1. Pt2SbAs (space group #187): GGA-PBE (remark: doubtful: the average over energy may be far from the value at the Fermi level itself, and can even change the other way) DOS near E_F (about ±0.2 eV) 0.480 states/eV per atom
2. MnZnSe2 (space group Cm): GGA-PBEsol magnetic moment 0.00 μB/atom
3. SrPbTi2O6 (space group I-42m): SevenNet-l3i5 (machine-learned potential) volume 12.4 Å³/atom
4. CdIr4 (space group #166), -0.75% biaxial strain in the (0001) plane: r²SCAN volume 14.9 Å³/atom
5. calcite-type GaBO3 (space group R-3c): GGA-PBE (remark: without LO-TO splitting) highest phonon wavenumber at q = 0 (without LO–TO splitting) 1205 cm-1
6. BaSrRu2O6 (space group P4/mmm), -3% biaxial strain in the (001) plane: WC (remark: doubtful) magnetic moment 0.25 μB/atom
7. Co2Ru2MoTa (space group #44): GGA-PBEsol volume 13.4 Å³/atom
8. NbCo2Ga (space group P4/mmm): PET-OMat-S (machine-learned potential) arithmetic mean of the Voigt and Reuss shear moduli 73.20 GPa, Young's modulus (Voigt–Reuss–Hill average) 194.1 GPa, elastic constant C11 266.0 GPa, elastic constant C12 139.5 GPa, elastic constant C13 152.2 GPa, elastic constant C33 248.7 GPa